| formula | case | method | remark | result |
|---|---|---|---|---|
| CCHCH2CCCHCHC* dissociation to CCHCHCCCH2CC* + H* at the (211) surface of iridium | - | harmonic transition-state theory on rev-vdW-DF2 | this method missed its lab check on barriers | log10 k_fwd (s⁻¹) at 200 °C 4.5; log10 k_fwd (s⁻¹) at 300 °C 6.2; log10 k_fwd (s⁻¹) at 400 °C 7.5; base-10 logarithm of the per-site reverse rate constant in s⁻¹ at 300 °C and unit coverages 5.1 |
| the reaction RhCl* + H* → Rh* + HCl* on Rh(211) | - | harmonic transition-state theory on r2SCAN+rVV10//rev-vdW-DF2 | the same calculation in rev-vdW-DF2 missed its lab check on barriers; freeing the products takes more than this barrier; only an estimate, as no saddle converged; the slab's lower magnetic state isn't used; a reactant or product has no intact minimum | log10 of the forward rate constant in s⁻¹ at 200 °C, per site at unit coverages -8.3; log10 of the forward rate constant in s⁻¹ at 300 °C, per site at unit coverages -4.4; log10 of the forward rate constant in s⁻¹ at 400 °C, per site at unit coverages -1.7 |
| reaction cyclo[CH(SiH3)CHCHCHCH]* → (Cp)* + SiH3* on Si-terminated NiSi2(111) | - | harmonic transition-state theory on r2SCAN+rVV10//rev-vdW-DF2 | the same calculation in rev-vdW-DF2 missed its lab check on barriers | log10 k_fwd (s⁻¹) at 200 °C -1.5; log10 k_fwd (s⁻¹) at 300 °C 1.1; log10 k_fwd (s⁻¹) at 400 °C 3.0; base-10 logarithm of the per-site reverse rate constant in s⁻¹ at 300 °C and unit coverages -2.5; log10 of the reaction probability per incident gas molecule at 300 °C -4.7 |
| surface reaction CH3C(CH)(CH3)NH2* + O* ⟶ CH3C(C)(CH3)NH2* + OH* on the Mo(110) slab | - | harmonic transition-state theory on r2SCAN+rVV10//rev-vdW-DF2 | the same calculation in rev-vdW-DF2 missed its lab check on barriers | log10 of the forward rate constant in s⁻¹ at 200 °C, per site at unit coverages 0.0; log10 of the forward rate constant in s⁻¹ at 300 °C, per site at unit coverages 2.4; log10 of the forward rate constant in s⁻¹ at 400 °C, per site at unit coverages 4.0; base-10 logarithm of the per-site reverse rate constant in s⁻¹ at 300 °C and unit coverages 7.1 |
| the reaction SiBr* → Br* + Si* on Si-terminated TaSi2(10-12) | - | harmonic transition-state theory on rev-vdW-DF2 | this method missed its lab check on barriers; the saddle has no imaginary mode on a rigid slab; an earlier saddle may be higher | log10 k_fwd (s⁻¹) at 200 °C 7.1; log10 k_fwd (s⁻¹) at 300 °C 8.1; log10 k_fwd (s⁻¹) at 400 °C 8.7; base-10 logarithm of the per-site reverse rate constant in s⁻¹ at 300 °C and unit coverages 6.9 |
| chlorine loss from adsorbed TiCl2 (TiCl2* → TiCl* + Cl*) on the Si/Ti-terminated C54-TiSi2(131) slab with bulk axes a < b < c | - | harmonic transition-state theory on rev-vdW-DF2 | this method missed its lab check on barriers; the saddle has no imaginary mode on a rigid slab | log10 k_fwd (s⁻¹) at 200 °C 0.5; log10 k_fwd (s⁻¹) at 300 °C 2.7; log10 k_fwd (s⁻¹) at 400 °C 4.2; base-10 logarithm of the per-site reverse rate constant in s⁻¹ at 300 °C and unit coverages 9.6 |
| detachment of CH2CCH2 from surface-bound Ru(CH2CCH2), with both CH2CCH2 and Ru staying adsorbed, on Ru(0001) | - | harmonic transition-state theory on rev-vdW-DF2 | this method missed its lab check on barriers | log10 k_fwd (s⁻¹) at 200 °C 10.4; log10 k_fwd (s⁻¹) at 300 °C 10.9; log10 k_fwd (s⁻¹) at 400 °C 11.3; base-10 logarithm of the per-site reverse rate constant in s⁻¹ at 300 °C and unit coverages 10.0 |
| the reaction Ti(N(CH3)2)2Cl2* + H* → Ti(N(CH3)2)2Cl* + HCl* on Al-terminated Al3Ti(110) | - | harmonic transition-state theory on RPBE//rev-vdW-DF2 | - | log10 of the forward rate constant in s⁻¹ at 200 °C, per site at unit coverages -3.2; log10 of the forward rate constant in s⁻¹ at 300 °C, per site at unit coverages -0.2; log10 of the forward rate constant in s⁻¹ at 400 °C, per site at unit coverages 1.8; base-10 logarithm of the per-site reverse rate constant in s⁻¹ at 300 °C and unit coverages 4.4 |
| SiHBr3_ads → SiHBr2_ads + Br_ads on silicon-terminated tetragonal MoSi2(112) | - | harmonic transition-state theory on RPBE//rev-vdW-DF2 | the reactant is unbound in this method, so this means little | log10 k_fwd (s⁻¹) at 200 °C 6.9; log10 k_fwd (s⁻¹) at 300 °C 7.9; log10 k_fwd (s⁻¹) at 400 °C 8.6 |
| elementary step SiHCl3* → SiCl3* + H* on the Si-terminated (011) surface of IrSi (axes b < a < c) | - | harmonic transition-state theory on optB88-vdW//rev-vdW-DF2 | the same calculation in rev-vdW-DF2 missed its lab check on barriers | log10 k_fwd (s⁻¹) at 200 °C 11.2; log10 k_fwd (s⁻¹) at 300 °C 11.3; log10 k_fwd (s⁻¹) at 400 °C 11.4; base-10 logarithm of the per-site reverse rate constant in s⁻¹ at 300 °C and unit coverages 1.2; log10 of the reaction probability per incident gas molecule at 300 °C -0.3 |
| surface reaction CH3CHCHC(CH3)O_ads → CH3CCHC(CH3)O_ads + H_ads on CoSi(100), Co/Si termination | - | harmonic transition-state theory on optB88-vdW//rev-vdW-DF2 | the same calculation in rev-vdW-DF2 missed its lab check on barriers | log10 k_fwd (s⁻¹) at 200 °C 4.0; log10 k_fwd (s⁻¹) at 300 °C 5.7; log10 k_fwd (s⁻¹) at 400 °C 7.0; base-10 logarithm of the per-site reverse rate constant in s⁻¹ at 300 °C and unit coverages 11.2; log10 of the reaction probability per incident gas molecule at 300 °C 0.0 |
| reaction Ni(iPr-dad)2* → Ni(CH3CH(CH2)NCHCHNCH(CH3)CH3)(iPr-dad)* + H* on Ni-terminated δ-Ni2Si(100) (axes b < a < c) | iPr-dad: 1,4-diisopropyl-1,4-diazabutadiene | harmonic transition-state theory on r2SCAN+rVV10//rev-vdW-DF2 | the same calculation in rev-vdW-DF2 missed its lab check on barriers; may include the slab's own magnetism; the barrier may be too low, as DFT didn't follow the whole path | log10 k_fwd (s⁻¹) at 200 °C 2.3; log10 k_fwd (s⁻¹) at 300 °C 4.1; log10 k_fwd (s⁻¹) at 400 °C 5.4 |
| reaction Ti(N(CH3)2)2* → Ti(N(CH3)2)* + N(CH3)2* on Si-terminated TiSi(210) (axes b < c < a) | - | harmonic transition-state theory on optB88-vdW//rev-vdW-DF2 | the same calculation in rev-vdW-DF2 missed its lab check on barriers; the saddle has no imaginary mode on a rigid slab | log10 k_fwd (s⁻¹) at 200 °C 2.5; log10 k_fwd (s⁻¹) at 300 °C 4.5; log10 k_fwd (s⁻¹) at 400 °C 5.9; base-10 logarithm of the per-site reverse rate constant in s⁻¹ at 300 °C and unit coverages 13.1 |
| surface reaction CH2NH2_ads → CHNH2_ads + H_ads on IrAl(110), Al/Ir termination | - | harmonic transition-state theory on r2SCAN+rVV10//rev-vdW-DF2 | the same calculation in rev-vdW-DF2 missed its lab check on barriers | log10 k_fwd (s⁻¹) at 200 °C 8.7; log10 k_fwd (s⁻¹) at 300 °C 9.4; log10 k_fwd (s⁻¹) at 400 °C 9.9; base-10 logarithm of the per-site reverse rate constant in s⁻¹ at 300 °C and unit coverages 3.9 |
| the reaction Si3H8* + Br* → SiH3SiH2SiH2* + HBr* on Si-terminated NbSi2(10-12) | - | harmonic transition-state theory on r2SCAN+rVV10//rev-vdW-DF2 | the same calculation in rev-vdW-DF2 missed its lab check on barriers; only an estimate, as no saddle converged | log10 of the forward rate constant in s⁻¹ at 200 °C, per site at unit coverages -3.6; log10 of the forward rate constant in s⁻¹ at 300 °C, per site at unit coverages -0.5; log10 of the forward rate constant in s⁻¹ at 400 °C, per site at unit coverages 1.7; base-10 logarithm of the per-site reverse rate constant in s⁻¹ at 300 °C and unit coverages 7.9 |
| the reaction Mo(N(CH3)2)2(NH2)* → Mo(N(CH3)2)2(NH)* + H* on Mo/N-terminated β-Mo2N(001) | - | harmonic transition-state theory on RPBE//rev-vdW-DF2 | - | log10 k_fwd (s⁻¹) at 200 °C -3.2; log10 k_fwd (s⁻¹) at 300 °C -0.5; log10 k_fwd (s⁻¹) at 400 °C 1.4; base-10 logarithm of the per-site reverse rate constant in s⁻¹ at 300 °C and unit coverages 3.0 |
| surface reaction Ti(NH2)I_ads → Ti(NH2)_ads + I_ads on TiN(100), N/Ti termination | - | harmonic transition-state theory on r2SCAN+rVV10//rev-vdW-DF2 | the same calculation in rev-vdW-DF2 missed its lab check on barriers | log10 k_fwd (s⁻¹) at 200 °C -0.6; log10 k_fwd (s⁻¹) at 300 °C 1.9; log10 k_fwd (s⁻¹) at 400 °C 3.5; base-10 logarithm of the per-site reverse rate constant in s⁻¹ at 300 °C and unit coverages 13.1 |
| WO2F2_ads → WOF2_ads + O_ads on silicon-terminated tetragonal WSi2(112) | - | harmonic transition-state theory on optB88-vdW//rev-vdW-DF2 | the same calculation in rev-vdW-DF2 missed its lab check on barriers | log10 k_fwd (s⁻¹) at 200 °C 0.3; log10 k_fwd (s⁻¹) at 300 °C 2.4; log10 k_fwd (s⁻¹) at 400 °C 3.9; log10 of the reaction probability per incident gas molecule at 300 °C 0.0 |
| surface reaction CH3N(CH3)CHCN(CH3)CH3* + O* ⟶ CH3N(CH2)CHCN(CH3)CH3* + OH* on the Co(0001) slab | - | harmonic transition-state theory on RPBE//rev-vdW-DF2 | - | log10 of the forward rate constant in s⁻¹ at 200 °C, per site at unit coverages -1.1; log10 of the forward rate constant in s⁻¹ at 300 °C, per site at unit coverages 1.3; log10 of the forward rate constant in s⁻¹ at 400 °C, per site at unit coverages 3.0; base-10 logarithm of the per-site reverse rate constant in s⁻¹ at 300 °C and unit coverages 3.5 |
| SiF3N(CH3)2(ads) → SiF2N(CH3)2(ads) + F(ads) on Si-terminated RhSi(011) (MnP type, axes b < a < c) | - | harmonic transition-state theory on rev-vdW-DF2 | this method missed its lab check on barriers; the saddle is mainly another motion than the bond's breaking | log10 k_fwd (s⁻¹) at 200 °C 9.8; log10 k_fwd (s⁻¹) at 300 °C 10.2; log10 k_fwd (s⁻¹) at 400 °C 10.5; base-10 logarithm of the per-site reverse rate constant in s⁻¹ at 300 °C and unit coverages -1.4; log10 of the reaction probability per incident gas molecule at 300 °C -0.8 |
| reaction Ta(N(CH3)2)3(NH3)* → Ta(N(CH3)2)2(NH3)* + N(CH3)2* on N-terminated ε-TaN(10-11) | - | harmonic transition-state theory on RPBE//rev-vdW-DF2 | - | log10 k_fwd (s⁻¹) at 200 °C 9.2; log10 k_fwd (s⁻¹) at 300 °C 9.9; log10 k_fwd (s⁻¹) at 400 °C 10.4; base-10 logarithm of the per-site reverse rate constant in s⁻¹ at 300 °C and unit coverages -0.7 |
| reaction Rh(CH3C(O)CC(CH3)O)(acac)2* → Rh(acac)2* + CH3C(O)CC(CH3)O* on Al/Rh-terminated RhAl(110) | acac: acetylacetonate | harmonic transition-state theory on r2SCAN+rVV10//rev-vdW-DF2 | the same calculation in rev-vdW-DF2 missed its lab check on barriers; the surface itself rearranges; close to its periodic image, so may depend on the cell's size; the barrier may be too low, as DFT didn't follow the whole path; the barrier may be far too high, as the path may not begin at the reactant's lowest pose; the saddle is mainly another motion than the bond's breaking | log10 k_fwd (s⁻¹) at 200 °C 4.0; log10 k_fwd (s⁻¹) at 300 °C 6.3; log10 k_fwd (s⁻¹) at 400 °C 7.9 |
| surface reaction CH3CHCH2_ads → CH2CHCH2_ads + H_ads on CoAl(110), Al/Co termination | - | harmonic transition-state theory on rev-vdW-DF2 | this method missed its lab check on barriers | log10 k_fwd (s⁻¹) at 200 °C 8.6; log10 k_fwd (s⁻¹) at 300 °C 9.4; log10 k_fwd (s⁻¹) at 400 °C 10.0; base-10 logarithm of the per-site reverse rate constant in s⁻¹ at 300 °C and unit coverages 6.1; log10 of the reaction probability per incident gas molecule at 300 °C 0.0 |
| CH3C(C)CH* → CH3CC* + CH* step on the Al-terminated (110) facet of γ-TiAl | - | harmonic transition-state theory on optB88-vdW//rev-vdW-DF2 | the same calculation in rev-vdW-DF2 missed its lab check on barriers | log10 k_fwd (s⁻¹) at 200 °C 7.5; log10 k_fwd (s⁻¹) at 300 °C 8.4; log10 k_fwd (s⁻¹) at 400 °C 9.0; base-10 logarithm of the per-site reverse rate constant in s⁻¹ at 300 °C and unit coverages 4.3 |
| reaction Al(iPr-amd)(C2H5)2* → Al(iPr-amd)(C2H5)* + C2H5* on Al-terminated θ-CuAl2(001) | iPr-amd: N,N'-diisopropylacetamidinate | harmonic transition-state theory on rev-vdW-DF2 | this method missed its lab check on barriers | log10 k_fwd (s⁻¹) at 200 °C 5.0; log10 k_fwd (s⁻¹) at 300 °C 6.3; log10 k_fwd (s⁻¹) at 400 °C 7.2; base-10 logarithm of the per-site reverse rate constant in s⁻¹ at 300 °C and unit coverages -0.1; log10 of the reaction probability per incident gas molecule at 300 °C -7.4 |
| dissociation of adsorbed CH2NC to adsorbed CHNC and H on Sc/Si-terminated ScSi(010) (unit cell with c < a < b) | - | harmonic transition-state theory on rev-vdW-DF2 | this method missed its lab check on barriers | log10 k_fwd (s⁻¹) at 200 °C 3.1; log10 k_fwd (s⁻¹) at 300 °C 4.8; log10 k_fwd (s⁻¹) at 400 °C 6.1 |
| CCO* → CO* + C* on Ni(111) | - | harmonic transition-state theory on RPBE//rev-vdW-DF2 | - | log10 k_fwd (s⁻¹) at 200 °C 1.1; log10 k_fwd (s⁻¹) at 300 °C 3.1; log10 k_fwd (s⁻¹) at 400 °C 4.5; base-10 logarithm of the per-site reverse rate constant in s⁻¹ at 300 °C and unit coverages 3.2 |
| CH3CCH(a) → CH3CC(a) + H(a) on the Al-terminated (110) face of Al3Ta | - | harmonic transition-state theory on r2SCAN+rVV10//rev-vdW-DF2 | the same calculation in rev-vdW-DF2 missed its lab check on barriers | log10 k_fwd (s⁻¹) at 200 °C 0.9; log10 k_fwd (s⁻¹) at 300 °C 3.2; log10 k_fwd (s⁻¹) at 400 °C 4.8; base-10 logarithm of the per-site reverse rate constant in s⁻¹ at 300 °C and unit coverages 7.4; log10 of the reaction probability per incident gas molecule at 300 °C -0.1 |
| CH2CHCCH* dissociation to CHCHCCH* and H* on NiSi(010) with mixed Ni/Si termination (indexed with b < a < c) | - | harmonic transition-state theory on rev-vdW-DF2 | this method missed its lab check on barriers | log10 k_fwd (s⁻¹) at 200 °C 4.3; log10 k_fwd (s⁻¹) at 300 °C 5.9; log10 k_fwd (s⁻¹) at 400 °C 7.0; base-10 logarithm of the per-site reverse rate constant in s⁻¹ at 300 °C and unit coverages 5.9; log10 of the reaction probability per incident gas molecule at 300 °C 0.0 |
| reaction Hf(N(CH3)2)4(NH)* → Hf(N(CH3)2)4* + NH* on Hf/N-terminated HfN(100) | - | harmonic transition-state theory on RPBE//rev-vdW-DF2 | the program warned about an electronic state | log10 k_fwd (s⁻¹) at 200 °C -7.2; log10 k_fwd (s⁻¹) at 300 °C -3.7; log10 k_fwd (s⁻¹) at 400 °C -1.1; base-10 logarithm of the per-site reverse rate constant in s⁻¹ at 300 °C and unit coverages 8.5 |
| reaction Al(iPr-amd)(C2H5)* → Al(iPr-amd)* + C2H5* on Al/Ni-terminated NiAl(110) | iPr-amd: N,N'-diisopropylacetamidinate | harmonic transition-state theory on optB88-vdW//rev-vdW-DF2 | the same calculation in rev-vdW-DF2 missed its lab check on barriers | log10 k_fwd (s⁻¹) at 200 °C 6.5; log10 k_fwd (s⁻¹) at 300 °C 7.8; log10 k_fwd (s⁻¹) at 400 °C 8.7; base-10 logarithm of the per-site reverse rate constant in s⁻¹ at 300 °C and unit coverages 9.3 |
| CH2N(a) → HCN(a) + H(a) on the Si-terminated (111) face of CoSi2 | - | harmonic transition-state theory on rev-vdW-DF2 | this method missed its lab check on barriers | log10 k_fwd (s⁻¹) at 200 °C 1.5; log10 k_fwd (s⁻¹) at 300 °C 3.5; log10 k_fwd (s⁻¹) at 400 °C 4.9; base-10 logarithm of the per-site reverse rate constant in s⁻¹ at 300 °C and unit coverages 4.6 |